With LAK on r2SCAN geometries, we obtain for an O atom (bonded to 1 Ga and 2 Zn at 1.91 to 1.97 Å) in reduced-density amorphous InGaZnO<sub>4</sub> (ρ = 5.53 g cm⁻³) (defect-free, quenched sample 2) (remark: such values missed their lab check; a learned potential made the glass) a ¹⁷O quadrupole coupling constant (C_Q) of -3.19 MHz.
Calculations on an O atom (bonded to 2 In, 1 Ga and 1 Zn at 2.05 to 2.13 Å) in In-Ga-Zn oxide (amorphous, 5:1:3 metal atomic ratio) (defect-free, quenched sample 3) with HSE06 on r2SCAN geometries (remark: such values missed their lab check; a learned potential made the glass) yield a ¹⁷O quadrupole coupling constant (C_Q) of 2.84 MHz.